First-principles data

We ran r2SCAN on ErIrGa (space group Pnma) and found that its unscreened Drude plasma energy is 3.79 eV, its smallest principal Drude plasma energy ħω_p is 2.32 eV, its energy of the lowest plasmon mode is 15.37 eV, its LSPR quality factor −ε′/ε″ (λ = 633 nm) is 0.01, its opaque-surface solar absorptance α_sol is 41 % and its T_lum (film thickness 10 nm) is 26 %.